crystal, system, theory, remark, ¹⁷O quadrupole coupling constant (C_Q) [MHz]
amorphous In-Ga-Zn oxide (In:Ga:Zn = 3:1:1), "O atom (bonded to 3 In and 1 Ga; 3.43 Å from the defect) at an O vacancy (charge +2; the missing O was bonded to 2 In and 1 Ga; nearest metals Ga at 1.7 Å, In at 2.1 Å, In at 2.3 Å, In at 3.2 Å and Ga at 3.3 Å)", LAK on r2SCAN geometries, such values missed their lab check; a learned potential made the glass, -2.66